Computed values

Calculations on the reactant complex of the gas-phase protolysis MoO2I2 + CH3CH(CH3)OH → MoO2(CH3CH(CH3)O)I + HI (singlet) with ωB97X-D3(BJ) yield an entropy relative to the separated reactants at 298 K and 1 bar of -172.1 J/(mol K) and a sum of Hirshfeld charges on the atoms of the first reactant of -0.15 e.

With ωB97X-D3(BJ) (ωB97X-V for some structures), we obtain for the post-reactive complex for WH$_{2}$(O)F$_{2}$ + BH$_{3}$ → WH$_{3}$(O)F + BH$_{2}$F (ligand exchange, gas phase) (spin singlet) an entropy relative to the separated reactants at 298 K and 1 bar of -150.1 J/(mol K).

Calculations on the encounter complex in the gas-phase protolytic reaction of TiI4 with PH3 yielding Ti(PH2)I3 and HI (in the singlet electronic state) with ωB97X-D3(BJ) yield an entropy relative to the separated reactants at 298 K and 1 bar of -145.8 J/(mol K) and a sum of Hirshfeld charges on the atoms of the first reactant of -0.19 e.

Calculations on the product complex of the gas-phase silylation Mo(N(CH3)2)4 + Si2H6 → Mo(N(CH3)2)3(SiH3) + SiH3N(CH3)2 (singlet) with ωB97X-D3(BJ) (ωB97X-V for some structures) yield an entropy relative to the separated reactants at 298 K and 1 bar of -198.7 J/(mol K).

With ωB97X-D3(BJ), we obtain for the reactant complex of the gas-phase oxidative addition TaHCp2 + Si2H6 → TaH(SiH3)2Cp2 (triplet) an entropy relative to the separated reactants at 298 K and 1 bar of -144.4 J/(mol K), a sum of Hirshfeld charges on the atoms of the first reactant of 0.07 e and a net spin population on the first reactant fragment of 1.92.

Calculations on the reactant complex of the gas-phase abstraction Ru(dmbd)(CO)3 + O → Ru(CH3C(CH2)C(CH2)CH2)(CO)3 + OH (triplet; dmbd: 2,3-dimethylbutadiene) with ωB97X-D3(BJ) yield an entropy relative to the separated reactants at 298 K and 1 bar of -101.0 J/(mol K), a Ru···O separation in the additional bonding contact between the reactants of 1.89 Å, a MBO(Ru–O) for the additional bond between reactants 1 and 2 of 1.10, a sum of Hirshfeld charges on the atoms of the first reactant of 0.31 e and a net spin population on the first reactant fragment of 1.02.

With ωB97X-D3(BJ), we obtain for the reactant complex of the gas-phase oxidative addition RhCp + PH3 → RhH(PH2)Cp (triplet) an entropy relative to the separated reactants at 298 K and 1 bar of -133.4 J/(mol K), a sum of Hirshfeld charges on the atoms of the first reactant of -0.08 e and a net spin population on the first reactant fragment of 1.89.

With ωB97X-D3(BJ), we obtain for the reactant complex of the gas-phase oxidative addition Ir(C2H4)Cp + HBr → IrH(C2H4)CpBr (singlet) an entropy relative to the separated reactants at 298 K and 1 bar of -141.3 J/(mol K) and a sum of Hirshfeld charges on the atoms of the first reactant of -0.21 e.

With ωB97X-D3(BJ), we obtain for the product complex of the gas-phase protolysis Rh(Me-amd)(CO)2 + N2H4 → Rh(NH2NH)(CO)2 + HMe-amd (singlet; HMe-amd: N,N'-dimethylacetamidine, Me-amd: N,N'-dimethylacetamidinate) an entropy relative to the separated reactants at 298 K and 1 bar of -169.3 J/(mol K) and a sum of Hirshfeld charges on the atoms of the first reactant of 0.14 e.

With ωB97X-D3(BJ), we obtain for an intermediate of the gas-phase silylation Ir(acac)(cod) + SiHCl3 → Ir(SiCl3)(cod) + Hacac (singlet, whose only reacting bonds are the old Ir-O and the new Ir-Si; Hacac: acetylacetone (enol), acac: acetylacetonate, cod: 1,5-cyclooctadiene) an entropy relative to the separated reactants at 298 K and 1 bar of -183.1 J/(mol K), an Ir···H separation in the additional bonding contact between the reactants of 1.57 Å, a MBO(Ir–H) for the additional bond between reactants 1 and 2 of 0.85 and a sum of Hirshfeld charges on the atoms of the first reactant of 0.23 e.

With ωB97X-D3(BJ), we obtain for the reactant complex of the gas-phase protolysis W(NH2)2F4 + NH3 → W(NH2)3F3 + HF (singlet) an entropy relative to the separated reactants at 298 K and 1 bar of -154.9 J/(mol K) and a sum of Hirshfeld charges on the atoms of the first reactant of -0.26 e.

Calculations on the reactant complex of the gas-phase protolysis Ga(C2H5)2Cl + HCl → Ga(C2H5)Cl2 + C2H6 (singlet) with ωB97X-D3(BJ) yield an entropy relative to the separated reactants at 298 K and 1 bar of -128.1 J/(mol K) and a sum of Hirshfeld charges on the atoms of the first reactant of -0.13 e.

Calculations on the pre-reaction complex of the gas-phase protolysis Ta(CH$_{3}$)$_{3}$Cl$_{2}$ + HCl → Ta(CH$_{3}$)$_{2}$Cl$_{3}$ + CH$_{4}$ (spin singlet) with ωB97X-D3(BJ) yield an entropy relative to the separated reactants at 298 K and 1 bar of -109.5 J/(mol K) and a sum of Hirshfeld charges on the atoms of the first reactant of 0.00 e.

Calculations on an intermediate of the gas-phase oxidative addition Pt(acac)2 + CH4 → PtH(acac)2(CH3) (singlet, with both the old and the new bonds; acac: acetylacetonate) with ωB97X-D3(BJ) yield an entropy relative to the separated reactants at 298 K and 1 bar of -100.8 J/(mol K) and a sum of Hirshfeld charges on the atoms of the first reactant of -0.10 e.

With ωB97X-D3(BJ), we obtain for the product complex of the gas-phase abstraction Al(CH3CH(CH3)O)(CH3)2 + NH2 → Al(CH3CH(CH2)O)(CH3)2 + NH3 (doublet) an entropy relative to the separated reactants at 298 K and 1 bar of -153.4 J/(mol K), an Al···N separation in the additional bonding contact between the reactants of 2.07 Å, a MBO(Al–N) for the additional bond between reactants 1 and 2 of 0.50, a sum of Hirshfeld charges on the atoms of the first reactant of -0.14 e and a net spin population on the first reactant fragment of 0.98.

With ωB97X-D3(BJ), we obtain for the entrance-channel complex of the gas-phase abstraction Sb(N(CH$_{3}$)$_{2}$)3 + OH ⟶ Sb(CH$_{3}$NCH$_{2}$)(N(CH$_{3}$)$_{2}$)2 + H$_{2}$O (total electron spin 1/2) an entropy relative to the separated reactants at 298 K and 1 bar of -109.1 J/(mol K), a Sb···O separation in the additional bonding contact between the reactants of 2.00 Å, a MBO(Sb–O) for the additional bond between reactants 1 and 2 of 0.92, a sum of Hirshfeld charges on the atoms of the first reactant of 0.24 e and a net spin population on the first reactant fragment of 1.00.

Calculations on the pre-reaction complex of the gas-phase ligand exchange ScBr$_{3}$ + SiCl(CH$_{3}$)$_{3}$ → ScBr$_{2}$Cl + SiBr(CH$_{3}$)$_{3}$ (spin singlet) with ωB97X-D3(BJ) yield an entropy relative to the separated reactants at 298 K and 1 bar of -156.1 J/(mol K) and a sum of Hirshfeld charges on the atoms of the first reactant of -0.32 e.

Calculations on the reactant complex of the gas-phase ligand exchange Cu(acac)2 + BCl3 → Cu(acac)Cl + BCl2OC(CH3)(CHC(CH3)(O)) (doublet; acac: acetylacetonate) with ωB97X-D3(BJ) yield an entropy relative to the separated reactants at 298 K and 1 bar of -174.1 J/(mol K), a sum of Hirshfeld charges on the atoms of the first reactant of 0.39 e and a net spin population on the first reactant fragment of 1.00.

With ωB97X-D3(BJ), we obtain for the pre-reaction complex of the gas-phase protolysis MoI$_{4}$ + CH$_{3}$OH → Mo(CH$_{3}$O)I$_{3}$ + HI (multiplicity = 3) an entropy relative to the separated reactants at 298 K and 1 bar of -142.7 J/(mol K), a sum of Hirshfeld charges on the atoms of the first reactant of -0.16 e and a net spin population on the first reactant fragment of 1.96.

Calculations on the product complex of the gas-phase protolysis Ru(MeCp)2 + HCl → Ru(MeCp)Cl + MeCpH (singlet; MeCpH: 1-methylcyclopentadiene) with ωB97X-D3(BJ) yield an entropy relative to the separated reactants at 298 K and 1 bar of -137.3 J/(mol K) and a sum of Hirshfeld charges on the atoms of the first reactant of 0.31 e.

Calculations on the reactant complex of the gas-phase reaction MoH2Cp2 + Si(OOH)(OSiH3)3 → MoH(OOSi(OSiH3)3)Cp2 + H2 (singlet; second reactant: a molecular model of a hydroperoxide; surface modeled: silica) with ωB97X-D3(BJ) yield an entropy relative to the separated reactants at 298 K and 1 bar of -193.4 J/(mol K) and a sum of Hirshfeld charges on the atoms of the first reactant of 0.15 e.

Calculations on the product complex of the gas-phase silylation Ru(acac)2(CO)2 + SiH2Cl2 → Ru(SiHCl2)(acac)(CO)2 + Hacac (singlet; Hacac: acetylacetone (enol), acac: acetylacetonate) with ωB97X-D3(BJ) yield an entropy relative to the separated reactants at 298 K and 1 bar of -163.7 J/(mol K) and a sum of Hirshfeld charges on the atoms of the first reactant of 0.06 e.

Calculations on an intermediate of the gas-phase ligand exchange RhF6 + Zn(C2H5)2 → Rh(C2H5)F5 + Zn(C2H5)F (quartet, whose only reacting bonds are the old Zn-C and the new Zn-F) with ωB97X-D3(BJ) yield an entropy relative to the separated reactants at 298 K and 1 bar of -104.5 J/(mol K), a F···Zn separation in the shorter of the additional bonds joining the reactants of 2.00 Å, a MBO(F–Zn) for the shorter additional inter-reactant bond of 0.31, a r(F-Zn) for the longer additional inter-reactant bond of 2.09 Å, a Mayer bond order of the longer additional F-Zn bond between the two reactants of 0.23 and a sum of Hirshfeld charges on the atoms of the first reactant of -0.80 e.

Calculations on the product complex of the gas-phase ligand exchange MoO2(CH3)Br + Al(CH3)3 → MoO2(CH3)2 + Al(CH3)2Br (singlet) with ωB97X-D3(BJ) yield an entropy relative to the separated reactants at 298 K and 1 bar of -193.3 J/(mol K), an O···Al separation in the additional bonding contact between the reactants of 1.86 Å, a MBO(O–Al) for the additional bond between reactants 1 and 2 of 0.64 and a sum of Hirshfeld charges on the atoms of the first reactant of 0.02 e.